First-principles data

Compound	Space group	Case	Theory	Median mean free path (MFP) of heat-conducting phonons [nm]	Median group velocity of heat-carrying phonons [km s⁻¹]	Median phonon scattering time for heat-carrying modes [ps]
BaGd<sub>2</sub>ZnO<sub>5</sub>	Pnma	T = 300 K	r²SCAN	33	2.5	13
LiNbO2	R3m	at 600 K	r²SCAN	11	5.0	2.0
WMo<sub>3</sub>Te<sub>2</sub>Se<sub>6</sub>	P-6m2	T = 600 K	r2SCAN+rVV10	57	2.6	19
Ca<sub>5</sub>Ir<sub>3</sub>O<sub>12</sub>	P-62m	T = 600 K	r²SCAN	11	3.1	3.5